Task: estimate the VASP (RPBE) result for the Os3Pt/Os(0001) surface at 1000 Pa and 175 °C (remark: counted from water less hydrogen).
Answer: energy of adsorbed O -0.07 eV

Task: estimate the DFT code (PBE) result for rhodium (111) with an overlayer of platinum (strain −1%, temperature 150 °C, pressure 10000 Pa) (remark: counted from water less hydrogen).
Answer: energy of adsorbed O 1.98 eV

Task: estimate the VASP (RPBE) result for the Pt3Au/Ir(111) surface at 10000 Pa and 400 °C (remark: counted from water less hydrogen).
Answer: energy of adsorbed O 1.83 eV

Task: estimate the RPBE result for the Pt overlayer on Ir/Ru(0001) (−1.5% applied strain, 75 °C, 100 Pa) (remark: counted from water less hydrogen).
Answer: energy of adsorbed O 2.29 eV

Task: estimate the RPBE result for the Os3Au/Os(0001) surface at 1000 Pa and 275 °C (remark: counted from water less hydrogen).
Answer: energy of adsorbed O -0.30 eV

Q: What does VASP (RPBE) give for Pt/Ru(0001) at −1% strain, 400 °C, 10000 Pa (remark: counted from water less hydrogen)?
A: The energy of adsorbed O is 1.95 eV.

Q: What does our DFT code (PBE) give for Pt(111) at 170 °C and 1000 Pa (remark: counted from water less hydrogen)?
A: The energy of adsorbed O is 1.19 eV.

Q: What does RPBE give for Pt/Os(0001) at −2% strain, 250 °C, 10000 Pa (remark: counted from water less hydrogen)?
A: The energy of adsorbed O is 2.27 eV.

Task: estimate the DFT code (PBE) result for the −1% strained Ir3Au/Ru(0001) surface at 10000 Pa and 170 °C (remark: counted from water less hydrogen).
Answer: energy of adsorbed O 0.93 eV